Computed values

At the PET-OMat-S (machine-learned potential) level, K8ZnHgP2As2 in Pm shows an E_f of -0.42 eV atom⁻¹.